- ordered Ga$_{0.75}$Al$_{0.25}$P$_{0.5}$As$_{0.5}$ in R3m, rhombohedral, +3% biaxial strain in the (11-20) plane: PBEsol V/N 22.4 Å^3/atom
- TiWGe4 in F222: HISS V/N 15.2 Å^3/atom
- ScInPbI$_6$ in P312, trigonal: HSE06 V/N 45.4 Å^3/atom
- HfPtNi$_2$ in P4/mmm, tetragonal: LDA V/N 13.3 Å^3/atom
- MgZnGe2As4 in I-4: WC V/N 23.6 Å^3/atom
- SnSi$_6$C in Cm, monoclinic: PBEsol V/N 18.3 Å^3/atom
- aluminum diboride (AlB$_2$) in P6/mmm, hexagonal, -1% uniaxial strain along [0001]: HISS V/N 8.2 Å^3/atom
- RbPBr6 in C2/m, +3% biaxial strain in the (001) plane: rev-vdW-DF2 V/N 34.5 Å^3/atom
- Y$_3$AlN in Pm-3m, cubic, +1.6% biaxial strain in the (111) plane: PBEsol V/N 21.6 Å^3/atom
- beryllium peroxide (BeO$_2$) in Pa-3, cubic, +1% biaxial strain in the (001) plane: PBEsol V/N 6.6 Å^3/atom
- ReOs$_7$ in P-6m2, hexagonal: r²SCAN V/N 14.1 Å^3/atom
- Ta$_4$Au in I4/m, tetragonal: vdW-DF3-opt2 V/N 17.7 Å^3/atom